Relaxed structures from a DFT study of Hf on La's site next to Zr on La's site in La2O3 (P-3m1)

They can include metastable forms and reference structures, such as a clean host or a free molecule. Learned potentials proposed many of the starting structures, and made any amorphous part.

A periodic cell (HfLa46O72Zr, charge +2), relaxed in HSE06:
120
Lattice="0 13.5758 0 11.757 -6.7879 0 0 -6.7879 -12.2783" pbc="T T T"
O 1.96 6.009 -11.57
O 0.368 -4.761 -11.547
O 3.552 -4.761 -11.547
O 0.024 2.341 -11.453
O 3.896 2.342 -11.453
O 1.96 -1.17 -11.375
O 5.837 -7.901 -11.322
O 9.859 -7.938 -11.327
O 7.823 -4.533 -11.331
O 5.817 -1.151 -11.327
O 9.84 -1.113 -11.321
O 7.854 2.255 -11.331
La 5.796 -5.625 -10.751
La 0.024 -2.407 -10.803
La 3.896 -2.408 -10.803
La 1.96 1.135 -10.782
La 9.881 1.163 -10.751
La 7.821 -9.034 -10.719
La 9.832 -5.629 -10.734
La 7.856 -2.246 -10.719
La 5.845 1.158 -10.733
La 0.067 4.595 -10.71
La 3.853 4.596 -10.711
Hf 1.96 -5.678 -10.508
O 10.023 -10.31 -9.327
O 3.511 -6.603 -9.33
O 1.96 -3.895 -9.335
O 5.654 -3.522 -9.327
O 1.96 3.591 -9.345
O 0.409 6.974 -9.33
O 7.8 -6.801 -9.179
O 9.864 -3.374 -9.24
O 7.876 -0.013 -9.178
O 0.073 0.137 -9.2
O 3.847 0.138 -9.2
O 5.812 3.414 -9.24
La 9.844 -7.916 -7.744
La 7.777 -4.615 -7.713
La 11.713 -4.487 -7.694
La 9.705 -1.199 -7.685
La 5.833 -1.128 -7.744
La 1.96 -0.936 -7.681
La 7.9 2.173 -7.713
La 3.964 2.3 -7.693
La 5.971 5.589 -7.686
La 3.857 -4.518 -7.629
La 1.96 5.694 -7.644
La 0.063 9.058 -7.628
O 5.786 -5.712 -7.05
O 9.77 -5.655 -7.084
O 7.782 -2.338 -7.143
O 0.077 -2.234 -7.099
O 3.843 -2.234 -7.099
O 11.731 -2.211 -7.054
O 5.907 1.132 -7.084
O 9.891 1.076 -7.05
O 7.895 4.45 -7.143
O 3.945 4.577 -7.054
O 1.96 1.268 -7.034
O 1.96 7.909 -6.844
O 9.77 -7.955 -5.379
O 5.907 -1.167 -5.379
O 7.742 -4.553 -5.28
O 9.722 -1.17 -5.277
O 1.96 -0.991 -5.271
O 7.935 2.235 -5.28
O 5.955 5.618 -5.277
O 11.734 -4.519 -5.221
O 3.943 2.269 -5.221
O 1.96 5.628 -5.191
O 3.884 -4.473 -5.077
O 0.036 9.102 -5.078
La 5.837 -5.706 -4.583
La 9.746 -5.692 -4.614
La 7.793 -2.309 -4.611
La 11.716 -2.263 -4.588
La 0.004 -2.141 -4.575
La 3.916 -2.141 -4.575
La 5.931 1.095 -4.614
La 9.84 1.082 -4.583
La 3.961 4.525 -4.588
La 7.884 4.48 -4.611
La 1.96 1.211 -4.546
La 1.96 7.836 -4.524
O 11.319 -6.841 -3.179
O 4.358 -0.053 -3.179
O 9.742 -3.413 -3.055
O 11.699 -0.092 -3.088
O 5.935 3.375 -3.054
O 3.977 6.696 -3.088
O 5.867 -3.3 -2.951
O 7.826 -0.023 -3.024
O 1.961 3.427 -3.046
O 9.81 3.489 -2.951
O 7.85 6.765 -3.025
O 1.959 10.769 -2.851
O 1.96 0.672 -1.854
La 5.899 -1.095 -1.557
La 0.023 2.152 -1.648
La 3.897 2.152 -1.648
La 11.722 2.335 -1.55
La 1.96 5.588 -1.567
La 9.778 5.693 -1.557
La 3.956 9.123 -1.55
La 7.848 -4.501 -1.52
La 9.805 -1.148 -1.528
La 7.829 2.287 -1.52
La 5.872 5.639 -1.528
Zr 1.96 -1.273 -1.385
O 1.96 7.944 -1.04
O 11.753 -2.368 -0.888
O 3.744 -2.118 -0.852
O 9.826 1.149 -0.882
O 3.925 4.42 -0.888
O 5.851 7.936 -0.881
O 0.176 11.458 -0.851
O 9.819 -5.599 -0.825
O 7.851 -2.249 -0.816
O 5.858 1.189 -0.825
O 7.826 4.539 -0.816

A periodic cell (HfLa46O72Zr), relaxed in HSE06:
120
Lattice="0 13.5758 0 11.757 -6.7879 0 0 -6.7879 -12.2783" pbc="T T T"
O 3.502 -4.781 -11.589
O 1.97 -7.509 -11.525
O 0.362 -4.707 -11.535
O 9.846 -7.933 -11.367
O 7.838 -4.677 -11.355
O 7.899 2.221 -11.356
O 0.023 2.333 -11.405
O 3.94 2.308 -11.382
O 5.854 -7.925 -11.279
O 1.983 -1.15 -11.329
O 5.789 -1.093 -11.323
O 9.801 -1.117 -11.294
La 5.707 -5.569 -10.812
La 3.931 -2.484 -10.816
La 7.74 -2.366 -10.788
La 0.042 -2.346 -10.771
La 1.982 1.138 -10.754
La 9.929 1.178 -10.79
La 0.085 4.614 -10.796
La 3.831 4.601 -10.771
La 7.86 -9.052 -10.71
La 9.849 -5.656 -10.744
La 5.89 1.142 -10.719
Hf 1.942 -5.649 -10.507
O 10.013 -10.265 -9.36
O 1.983 -3.853 -9.357
O 1.961 3.618 -9.375
O 0.353 7.027 -9.351
O 3.51 -6.535 -9.326
O 5.751 -3.526 -9.295
O 9.73 -3.467 -9.206
O 0.048 0.071 -9.2
O 7.952 -6.921 -9.078
O 7.751 -0.02 -9.097
O 3.899 0.171 -9.106
O 5.981 3.357 -9.106
La 9.874 -7.893 -7.722
La 3.902 -4.573 -7.656
La 7.827 -4.633 -7.732
La 11.714 -4.464 -7.715
La 9.643 -1.185 -7.727
La 5.837 -1.126 -7.737
La 1.987 -0.946 -7.684
La 3.972 2.294 -7.671
La 1.96 5.726 -7.684
La 0.023 9.051 -7.665
La 7.813 2.176 -7.647
La 6.028 5.536 -7.632
O 5.855 -5.789 -7.057
O 7.779 -2.361 -7.108
O 0.111 -2.251 -7.097
O 3.842 -2.278 -7.13
O 11.702 -2.178 -7.144
O 9.81 1.098 -7.065
O 1.953 1.274 -7.058
O 3.947 4.595 -7.071
O 9.823 -5.651 -7.036
O 5.868 1.114 -6.965
O 7.97 4.445 -6.995
O 1.947 7.969 -6.907
O 5.902 -1.197 -5.361
O 9.87 -7.904 -5.301
O 7.806 -4.595 -5.286
O 11.753 -4.482 -5.274
O 9.672 -1.118 -5.308
O 1.98 -0.994 -5.268
O 1.952 5.717 -5.304
O 3.977 -4.592 -5.202
O 3.921 2.284 -5.213
O 11.718 2.28 -5.212
O 5.956 5.535 -5.159
O 7.812 2.238 -5.123
La 5.899 -5.748 -4.567
La 9.816 -5.639 -4.59
La 3.909 -2.268 -4.641
La 7.806 -2.337 -4.621
La 0.069 -2.231 -4.604
La 11.724 -2.2 -4.643
La 9.791 1.109 -4.578
La 8.009 4.529 -4.569
La 3.836 4.552 -4.562
La 1.951 7.952 -4.561
La 5.825 1.015 -4.529
La 1.956 1.241 -4.521
O 1.717 3.741 -3.257
O 4.165 -0.395 -3.21
O 1.964 10.249 -3.151
O 11.749 -6.754 -3.079
O 9.75 -3.386 -3.108
O 11.688 -0.019 -3.087
O 9.877 3.519 -3.08
O 7.981 6.783 -3.082
O 5.923 -3.442 -3.003
O 7.759 -0.077 -2.993
O 3.914 6.696 -3.04
O 5.55 3.174 -2.747
O 2.384 1.377 -1.802
La 5.877 -1.234 -1.565
La 2.072 -0.986 -1.65
La 0.164 2.284 -1.64
La 11.737 2.337 -1.555
La 1.885 5.668 -1.586
La 7.879 -4.562 -1.531
La 9.767 -1.135 -1.542
La 7.702 2.231 -1.457
La 9.844 5.692 -1.543
La 3.954 9.035 -1.542
La 5.812 5.523 -1.446
Zr 4.191 2.399 -1.339
O 3.718 4.378 -0.968
O 9.91 -5.6 -0.872
O 11.724 -2.303 -0.853
O 5.668 1.008 -0.949
O 9.786 1.161 -0.918
O 7.901 4.533 -0.917
O 5.892 7.862 -0.891
O 1.953 7.952 -0.923
O 0.098 11.389 -0.886
O 3.854 -2.281 -0.844
O 7.861 -2.307 -0.824

A periodic cell (HfLa46O72Zr, charge -1, net moment 1 μB), relaxed in HSE06:
120
Lattice="0 13.5758 0 11.757 -6.7879 0 0 -6.7879 -12.2783" pbc="T T T"
O 1.96 -7.409 -11.626
O 0.342 -4.731 -11.493
O 3.578 -4.731 -11.493
O 7.805 -4.529 -11.351
O 11.659 -4.472 -11.363
O 4.017 2.316 -11.363
O 7.872 2.259 -11.351
O 9.842 -7.955 -11.332
O 5.813 -7.911 -11.332
O 1.96 -1.173 -11.295
O 5.834 -1.167 -11.332
O 9.863 -1.123 -11.331
La 0.205 4.612 -10.865
La 3.714 4.612 -10.865
La 0.019 -2.386 -10.776
La 3.9 -2.386 -10.776
La 1.96 1.252 -10.804
La 7.796 -9.042 -10.722
La 9.781 -5.658 -10.726
La 5.797 -5.637 -10.746
La 7.88 -2.254 -10.722
La 5.895 1.13 -10.726
La 9.879 1.15 -10.746
Hf 1.96 -5.652 -10.493
O 9.989 -10.304 -9.301
O 3.49 -6.585 -9.31
O 1.96 -3.831 -9.304
O 5.688 -3.516 -9.301
O 1.96 3.572 -9.322
O 0.429 6.991 -9.31
O 7.773 -6.802 -9.214
O 11.751 -6.702 -9.16
O 7.903 -0.014 -9.214
O 3.925 0.085 -9.16
O 9.674 -3.424 -9.136
O 6.002 3.364 -9.136
La 9.869 -7.912 -7.72
La 7.788 -4.577 -7.726
La 11.721 -4.502 -7.708
La 9.707 -1.211 -7.695
La 5.808 -1.124 -7.72
La 1.96 -0.966 -7.724
La 7.889 2.211 -7.726
La 3.955 2.286 -7.708
La 5.969 5.577 -7.695
La 1.96 5.7 -7.653
La 3.863 -4.519 -7.614
La 0.056 9.056 -7.614
O 5.785 -5.721 -7.063
O 9.768 -5.657 -7.076
O 7.766 -2.301 -7.101
O 0.066 -2.248 -7.087
O 3.853 -2.248 -7.087
O 11.731 -2.223 -7.072
O 5.908 1.131 -7.076
O 9.891 1.066 -7.063
O 1.96 1.232 -7.104
O 7.91 4.487 -7.101
O 3.945 4.565 -7.072
O 1.96 7.923 -6.831
O 1.96 -1.038 -5.355
O 9.806 -7.947 -5.346
O 7.735 -4.539 -5.307
O 5.87 -1.159 -5.345
O 9.742 -1.167 -5.283
O 7.942 2.249 -5.307
O 5.934 5.622 -5.283
O 0.018 2.261 -5.249
O 3.901 2.261 -5.249
O 1.96 5.638 -5.213
O 3.909 -4.469 -5.1
O 0.01 9.106 -5.1
La 5.842 -5.694 -4.577
La 9.759 -5.65 -4.63
La 7.788 -2.302 -4.611
La 11.737 -2.275 -4.596
La 5.917 1.138 -4.63
La 9.834 1.093 -4.577
La 3.939 4.514 -4.596
La 7.889 4.486 -4.611
La 0.024 -2.148 -4.525
La 3.896 -2.148 -4.525
La 1.96 7.881 -4.493
La 1.96 1.102 -4.441
O 11.287 -6.704 -3.195
O 4.39 0.085 -3.195
O 9.727 -3.397 -3.105
O 11.728 -0.113 -3.096
O 1.959 3.445 -3.052
O 5.95 3.391 -3.106
O 3.948 6.675 -3.096
O 5.95 -3.304 -3.017
O 7.862 0.013 -3.044
O 9.726 3.484 -3.016
O 7.815 6.801 -3.044
O 1.959 10.334 -2.863
O 1.959 0.729 -1.791
La 5.945 -1.061 -1.584
La 0.055 2.101 -1.62
La 3.864 2.1 -1.619
La 9.732 5.727 -1.584
La 7.821 -4.494 -1.535
La 9.83 -1.142 -1.529
La 7.856 2.294 -1.535
La 1.96 5.548 -1.538
La 5.846 5.646 -1.529
La 0.075 9.149 -1.48
La 3.844 9.149 -1.48
Zr 1.96 -1.44 -1.44
O 3.892 -2.041 -1.054
O 0.027 11.535 -1.054
O 11.748 -2.373 -0.865
O 9.82 1.134 -0.886
O 3.928 4.415 -0.866
O 1.96 7.8 -0.939
O 5.856 7.922 -0.887
O 9.805 -5.591 -0.814
O 7.865 -2.243 -0.832
O 5.871 1.197 -0.814
O 7.811 4.545 -0.831

A periodic cell (HfLa46O72Zr, charge +2), relaxed in DD-r2SCAN (22.5% exact exchange):
120
Lattice="0 13.59 0 11.7693 -6.795 0 0 -6.795 -12.2225" pbc="T T T"
O 0.375 -4.761 -11.483
O 3.551 -4.761 -11.483
O 1.963 6.029 -11.509
O 0.023 2.354 -11.393
O 3.903 2.354 -11.393
O 5.84 -7.902 -11.262
O 9.869 -7.939 -11.27
O 7.828 -4.53 -11.275
O 1.963 -1.163 -11.315
O 5.827 -1.144 -11.27
O 9.856 -1.107 -11.262
O 7.867 2.265 -11.275
La 7.831 -9.037 -10.658
La 5.803 -5.624 -10.689
La 9.839 -5.629 -10.676
La 0.026 -2.393 -10.737
La 3.9 -2.393 -10.737
La 7.864 -2.242 -10.658
La 1.963 1.147 -10.728
La 5.856 1.166 -10.676
La 9.892 1.171 -10.689
La 0.066 4.608 -10.65
La 3.86 4.608 -10.65
Hf 1.963 -5.674 -10.463
O 10.012 -10.3 -9.272
O 3.517 -6.599 -9.278
O 1.963 -3.889 -9.285
O 5.683 -3.505 -9.272
O 1.963 3.579 -9.287
O 0.409 6.991 -9.278
O 9.871 -3.369 -9.198
O 0.066 0.121 -9.168
O 3.86 0.121 -9.168
O 5.824 3.426 -9.198
O 7.807 -6.794 -9.147
O 7.889 0.001 -9.148
La 9.856 -7.919 -7.719
La 7.789 -4.602 -7.686
La 11.734 -4.485 -7.662
La 9.724 -1.185 -7.654
La 5.84 -1.124 -7.719
La 1.963 -0.945 -7.658
La 7.906 2.193 -7.686
La 3.961 2.31 -7.662
La 5.972 5.61 -7.654
La 3.861 -4.52 -7.586
La 1.963 5.711 -7.601
La 0.065 9.07 -7.586
O 9.784 -5.652 -7.061
O 7.798 -2.323 -7.112
O 0.076 -2.234 -7.069
O 3.85 -2.234 -7.069
O 5.911 1.143 -7.061
O 7.897 4.472 -7.112
O 5.798 -5.706 -7.018
O 11.746 -2.206 -7.022
O 9.898 1.089 -7.018
O 1.963 1.262 -7.012
O 3.949 4.589 -7.022
O 1.963 7.924 -6.799
O 9.782 -7.952 -5.352
O 5.914 -1.157 -5.352
O 7.757 -4.544 -5.253
O 7.938 2.251 -5.253
O 11.753 -4.518 -5.196
O 9.739 -1.158 -5.243
O 1.963 -0.995 -5.25
O 3.942 2.277 -5.196
O 5.956 5.637 -5.243
O 1.963 5.642 -5.148
O 3.89 -4.474 -5.043
O 0.036 9.116 -5.043
La 9.761 -5.688 -4.594
La 7.803 -2.296 -4.584
La 11.729 -2.262 -4.556
La 5.935 1.107 -4.594
La 3.966 4.533 -4.556
La 7.892 4.499 -4.584
La 5.852 -5.698 -4.55
La 0.005 -2.139 -4.55
La 3.921 -2.139 -4.55
La 9.843 1.097 -4.55
La 1.963 1.203 -4.514
La 1.963 7.855 -4.478
O 11.359 -6.839 -3.164
O 4.336 -0.044 -3.164
O 11.717 -0.076 -3.056
O 3.978 6.719 -3.056
O 9.763 -3.409 -3.04
O 7.83 -0.009 -3.014
O 1.963 3.434 -3.024
O 5.932 3.386 -3.04
O 7.865 6.786 -3.014
O 5.875 -3.297 -2.943
O 9.82 3.498 -2.943
O 1.963 10.774 -2.836
O 1.963 0.683 -1.83
La 0.028 2.163 -1.641
La 3.898 2.163 -1.641
La 11.736 2.344 -1.55
La 1.963 5.604 -1.558
La 3.959 9.139 -1.55
La 7.86 -4.499 -1.516
La 5.902 -1.088 -1.545
La 9.818 -1.142 -1.52
La 7.835 2.296 -1.516
La 5.877 5.653 -1.52
La 9.793 5.707 -1.545
Zr 1.963 -1.263 -1.378
O 1.963 7.963 -1.032
O 11.765 -2.361 -0.878
O 9.834 1.159 -0.881
O 3.93 4.434 -0.878
O 5.861 7.954 -0.881
O 9.833 -5.6 -0.82
O 7.857 -2.242 -0.815
O 3.745 -2.108 -0.847
O 5.863 1.195 -0.82
O 7.838 4.553 -0.815
O 0.181 11.482 -0.847

A periodic cell (HfLa46O72Zr), relaxed in DD-r2SCAN (22.5% exact exchange):
120
Lattice="0 13.59 0 11.7693 -6.795 0 0 -6.795 -12.2225" pbc="T T T"
O 3.487 -4.792 -11.529
O 0.353 -4.723 -11.469
O 1.957 6.073 -11.458
O 9.845 -7.949 -11.307
O 7.838 -4.674 -11.3
O 1.973 -1.161 -11.273
O 5.786 -1.093 -11.27
O 7.894 2.226 -11.303
O 0.011 2.328 -11.344
O 3.928 2.311 -11.326
O 5.846 -7.926 -11.233
O 9.803 -1.12 -11.246
La 5.707 -5.574 -10.757
La 3.925 -2.483 -10.759
La 7.851 -9.06 -10.656
La 9.842 -5.668 -10.687
La 0.031 -2.351 -10.707
La 7.743 -2.361 -10.734
La 1.974 1.134 -10.697
La 5.883 1.145 -10.669
La 9.916 1.171 -10.726
La 0.067 4.608 -10.731
La 3.833 4.603 -10.707
Hf 1.932 -5.659 -10.463
O 9.983 -10.273 -9.293
O 3.506 -6.546 -9.278
O 1.97 -3.862 -9.305
O 1.954 3.591 -9.312
O 0.339 7.028 -9.296
O 5.76 -3.52 -9.237
O 9.747 -3.453 -9.176
O 0.034 0.045 -9.164
O 7.934 -6.911 -9.055
O 7.774 -0.016 -9.086
O 3.895 0.145 -9.083
O 5.954 3.378 -9.091
La 9.869 -7.91 -7.693
La 7.82 -4.632 -7.704
La 11.726 -4.475 -7.686
La 9.655 -1.185 -7.701
La 5.833 -1.132 -7.717
La 1.977 -0.964 -7.659
La 3.958 2.297 -7.651
La 3.892 -4.581 -7.618
La 7.82 2.186 -7.625
La 6.01 5.551 -7.608
La 1.95 5.73 -7.645
La 0.012 9.053 -7.623
O 7.784 -2.357 -7.085
O 0.093 -2.26 -7.063
O 3.839 -2.284 -7.1
O 11.707 -2.188 -7.11
O 5.85 -5.789 -7.024
O 9.822 -5.661 -7.017
O 5.868 1.117 -6.961
O 9.807 1.099 -7.03
O 1.948 1.258 -7.037
O 7.953 4.457 -6.975
O 3.938 4.598 -7.043
O 1.937 7.973 -6.864
O 9.862 -7.918 -5.269
O 7.808 -4.596 -5.259
O 5.897 -1.195 -5.341
O 9.678 -1.123 -5.279
O 1.942 5.718 -5.265
O 3.966 -4.598 -5.167
O 11.759 -4.499 -5.249
O 1.968 -1.008 -5.241
O 3.914 2.282 -5.204
O 11.718 2.279 -5.168
O 7.807 2.245 -5.109
O 5.944 5.543 -5.132
La 9.818 -5.647 -4.57
La 3.907 -2.273 -4.616
La 7.802 -2.333 -4.6
La 0.056 -2.234 -4.576
La 11.724 -2.213 -4.616
La 5.895 -5.751 -4.535
La 5.82 1.023 -4.514
La 9.782 1.108 -4.543
La 1.96 1.232 -4.49
La 3.833 4.546 -4.531
La 7.991 4.532 -4.542
La 1.943 7.952 -4.52
O 4.142 -0.373 -3.205
O 1.717 3.721 -3.24
O 11.748 -6.774 -3.062
O 9.763 -3.393 -3.091
O 11.691 -0.028 -3.061
O 9.855 3.498 -3.052
O 7.958 6.791 -3.064
O 1.961 10.257 -3.118
O 5.911 -3.435 -3.002
O 7.766 -0.069 -2.993
O 3.909 6.708 -3.02
O 5.542 3.18 -2.755
O 2.372 1.372 -1.783
La 5.87 -1.229 -1.559
La 2.059 -0.991 -1.638
La 0.154 2.28 -1.632
La 11.737 2.332 -1.55
La 1.876 5.668 -1.576
La 7.877 -4.567 -1.53
La 9.772 -1.143 -1.537
La 7.709 2.236 -1.462
La 5.807 5.537 -1.451
La 9.844 5.695 -1.537
La 3.939 9.049 -1.543
Zr 4.182 2.4 -1.334
O 5.664 1.013 -0.958
O 3.711 4.379 -0.973
O 9.905 -5.609 -0.868
O 9.784 1.155 -0.914
O 7.895 4.541 -0.92
O 5.886 7.876 -0.894
O 1.942 7.954 -0.92
O 0.084 11.394 -0.88
O 3.85 -2.279 -0.837
O 7.854 -2.307 -0.828
O 11.727 -2.314 -0.843

A periodic cell (HfLa46O72Zr, charge -1, net moment 1 μB), relaxed in DD-r2SCAN (22.5% exact exchange):
120
Lattice="0 13.59 0 11.7693 -6.795 0 0 -6.795 -12.2225" pbc="T T T"
O 1.961 -7.403 -11.554
O 0.349 -4.727 -11.425
O 3.574 -4.727 -11.426
O 9.849 -7.956 -11.269
O 5.814 -7.909 -11.271
O 7.808 -4.523 -11.282
O 11.67 -4.472 -11.298
O 5.843 -1.161 -11.269
O 9.878 -1.113 -11.271
O 4.022 2.323 -11.298
O 7.884 2.272 -11.282
O 1.961 -1.166 -11.241
La 0.2 4.62 -10.798
La 3.722 4.62 -10.798
La 7.802 -9.041 -10.658
La 9.79 -5.655 -10.661
La 5.798 -5.635 -10.68
La 0.019 -2.37 -10.708
La 3.903 -2.37 -10.708
La 7.89 -2.247 -10.658
La 5.902 1.14 -10.662
La 9.894 1.16 -10.68
La 1.961 1.254 -10.743
Hf 1.961 -5.647 -10.444
O 3.497 -6.579 -9.254
O 0.425 7.011 -9.254
O 9.982 -10.292 -9.239
O 7.776 -6.797 -9.172
O 1.961 -3.82 -9.248
O 5.71 -3.497 -9.239
O 7.916 -0.002 -9.171
O 1.961 3.567 -9.25
O 9.712 -3.406 -9.101
O 0 0.071 -9.133
O 3.923 0.071 -9.133
O 5.981 3.389 -9.101
La 9.875 -7.918 -7.69
La 7.794 -4.569 -7.694
La 11.743 -4.493 -7.677
La 9.729 -1.197 -7.662
La 5.817 -1.123 -7.69
La 1.961 -0.972 -7.694
La 7.898 2.226 -7.694
La 3.95 2.302 -7.677
La 5.963 5.598 -7.662
La 3.865 -4.515 -7.569
La 1.961 5.72 -7.603
La 0.058 9.075 -7.569
O 9.781 -5.653 -7.057
O 7.785 -2.29 -7.072
O 5.911 1.142 -7.057
O 1.961 1.23 -7.073
O 7.907 4.505 -7.072
O 5.795 -5.715 -7.028
O 0.062 -2.243 -7.049
O 3.861 -2.243 -7.049
O 11.748 -2.214 -7.029
O 9.897 1.08 -7.028
O 3.944 4.581 -7.029
O 1.961 7.942 -6.783
O 9.812 -7.947 -5.315
O 7.747 -4.529 -5.278
O 5.88 -1.152 -5.315
O 1.961 -1.039 -5.327
O 7.945 2.266 -5.278
O 9.757 -1.154 -5.245
O 0.02 2.274 -5.222
O 3.903 2.274 -5.222
O 5.935 5.641 -5.245
O 1.961 5.656 -5.161
O 3.915 -4.465 -5.065
O 0.007 9.125 -5.065
La 9.771 -5.646 -4.609
La 7.799 -2.289 -4.582
La 11.749 -2.271 -4.559
La 5.922 1.149 -4.609
La 3.943 4.524 -4.559
La 7.893 4.506 -4.582
La 5.852 -5.684 -4.539
La 0.025 -2.142 -4.489
La 3.898 -2.142 -4.489
La 9.84 1.111 -4.539
La 1.961 1.101 -4.414
La 1.961 7.909 -4.444
O 11.313 -6.699 -3.183
O 4.379 0.096 -3.183
O 9.746 -3.393 -3.082
O 11.737 -0.088 -3.059
O 5.946 3.401 -3.082
O 3.955 6.707 -3.059
O 5.952 -3.31 -2.998
O 7.863 0.025 -3.029
O 1.961 3.45 -3.029
O 9.74 3.485 -2.998
O 7.829 6.82 -3.029
O 1.961 10.334 -2.858
O 1.961 0.741 -1.765
La 5.947 -1.053 -1.57
La 0.058 2.115 -1.61
La 3.865 2.115 -1.61
La 9.745 5.742 -1.57
La 7.834 -4.49 -1.523
La 9.84 -1.134 -1.517
La 7.858 2.305 -1.523
La 1.961 5.567 -1.527
La 5.852 5.661 -1.517
La 0.069 9.162 -1.474
La 3.854 9.162 -1.474
Zr 1.961 -1.43 -1.426
O 3.895 -2.034 -1.054
O 0.028 11.556 -1.054
O 11.759 -2.365 -0.855
O 9.823 1.143 -0.876
O 3.933 4.43 -0.855
O 1.961 7.818 -0.934
O 5.869 7.938 -0.876
O 9.819 -5.588 -0.803
O 7.87 -2.236 -0.825
O 5.873 1.206 -0.803
O 7.822 4.559 -0.825

A periodic cell (HfLa46O72Zr, charge +2), relaxed in r2SCAN:
120
Lattice="0 13.632 0 11.8057 -6.816 0 0 -6.816 -12.2535" pbc="T T T"
O 0.377 -4.775 -11.515
O 3.561 -4.775 -11.515
O 1.969 6.05 -11.538
O 0.023 2.362 -11.423
O 3.915 2.362 -11.423
O 9.9 -7.964 -11.297
O 5.859 -7.926 -11.287
O 7.852 -4.545 -11.303
O 1.969 -1.166 -11.343
O 5.844 -1.147 -11.297
O 9.885 -1.11 -11.287
O 7.892 2.271 -11.303
La 0.026 -2.402 -10.762
La 3.912 -2.402 -10.762
La 1.969 1.152 -10.754
La 7.857 -9.067 -10.682
La 5.818 -5.64 -10.716
La 9.87 -5.645 -10.702
La 7.887 -2.251 -10.682
La 5.874 1.171 -10.702
La 9.926 1.176 -10.716
La 0.068 4.623 -10.676
La 3.87 4.623 -10.676
Hf 1.969 -5.69 -10.487
O 10.047 -10.335 -9.3
O 3.527 -6.617 -9.299
O 1.969 -3.901 -9.307
O 5.697 -3.519 -9.3
O 1.969 3.592 -9.316
O 0.411 7.015 -9.299
O 7.834 -6.815 -9.166
O 9.902 -3.384 -9.221
O 7.91 0.001 -9.166
O 0.067 0.126 -9.19
O 3.871 0.126 -9.19
O 5.842 3.432 -9.221
La 9.886 -7.942 -7.74
La 7.815 -4.619 -7.707
La 11.769 -4.499 -7.683
La 9.754 -1.189 -7.677
La 5.858 -1.126 -7.74
La 1.969 -0.947 -7.681
La 7.929 2.197 -7.707
La 3.975 2.317 -7.683
La 5.99 5.627 -7.677
La 3.873 -4.533 -7.607
La 1.969 5.731 -7.622
La 0.065 9.099 -7.607
O 9.815 -5.67 -7.076
O 7.822 -2.332 -7.133
O 0.076 -2.24 -7.088
O 3.863 -2.24 -7.088
O 5.929 1.146 -7.076
O 7.922 4.484 -7.133
O 5.815 -5.724 -7.036
O 11.783 -2.213 -7.041
O 9.929 1.092 -7.036
O 1.969 1.267 -7.03
O 3.961 4.603 -7.041
O 1.969 7.95 -6.814
O 9.811 -7.978 -5.367
O 5.933 -1.162 -5.367
O 7.782 -4.561 -5.265
O 9.768 -1.162 -5.259
O 1.969 -0.997 -5.264
O 7.962 2.255 -5.265
O 5.976 5.654 -5.259
O 11.789 -4.531 -5.207
O 3.955 2.285 -5.207
O 1.969 5.661 -5.161
O 3.904 -4.487 -5.056
O 0.034 9.145 -5.056
La 5.869 -5.717 -4.561
La 9.791 -5.707 -4.602
La 7.828 -2.305 -4.595
La 11.765 -2.267 -4.566
La 0.005 -2.145 -4.56
La 3.934 -2.145 -4.56
La 5.953 1.109 -4.602
La 9.875 1.099 -4.561
La 3.978 4.549 -4.566
La 7.916 4.511 -4.595
La 1.969 1.207 -4.526
La 1.969 7.882 -4.486
O 11.394 -6.866 -3.175
O 4.35 -0.05 -3.175
O 11.751 -0.079 -3.067
O 3.993 6.737 -3.067
O 9.79 -3.417 -3.047
O 7.852 -0.012 -3.02
O 1.969 3.449 -3.03
O 5.954 3.399 -3.047
O 7.892 6.804 -3.02
O 5.895 -3.305 -2.948
O 9.849 3.511 -2.948
O 1.969 10.799 -2.846
O 1.969 0.689 -1.84
La 5.922 -1.093 -1.55
La 0.029 2.173 -1.645
La 3.91 2.173 -1.645
La 11.773 2.353 -1.556
La 1.969 5.622 -1.563
La 9.822 5.723 -1.551
La 3.971 9.169 -1.556
La 7.885 -4.513 -1.522
La 9.848 -1.145 -1.526
La 7.859 2.303 -1.522
La 5.896 5.671 -1.526
Zr 1.969 -1.267 -1.384
O 1.969 7.987 -1.035
O 11.802 -2.368 -0.88
O 9.865 1.162 -0.884
O 3.942 4.448 -0.88
O 5.879 7.978 -0.884
O 9.865 -5.617 -0.824
O 7.882 -2.25 -0.814
O 3.761 -2.116 -0.848
O 5.879 1.199 -0.824
O 7.862 4.566 -0.814
O 0.178 11.517 -0.848
